Computed values

* Al5InTe3Se3, two-dimensional (2D) nanosheet: DFT-LDA effective mass of electrons 0.33 m₀
* rhombohedral lithium niobium chloride LiNbCl6 in R-3, uniaxial strain ε = -2.4% along [0001]: DFT-LDA effective mass of electrons 1.34 m₀